| Formula | Space group | Theory | net magnetization [μB/atom] |
|---|---|---|---|
| PdRhTe2 | #51 | DFT (r2SCAN) | 0.00 |